r²SCAN gives tetragonal Al4V2Ta (space group I4/mmm) a field gradient Vzz (Ta) of 8.39 ×10²¹ V/m², a field gradient's asymmetry (Ta) of 0.00, a quadrupole coupling size (Ta) of 643 MHz, a highest NQR line (Ta) of 138 MHz, a field gradient Vzz (V) of -5.31 ×10²¹ V/m² and a field gradient's asymmetry (V) of 0.00. r2SCAN+rVV10 predicts that monoclinic GaAcBaS4 (space group P2_1/m) has an energy above hull of 0.0 meV/atom, a cohesive energy of 5.05 eV/atom, a density of 5.04 g/cm³ and a formation energy with spin-orbit coupling of -1.988 eV/atom.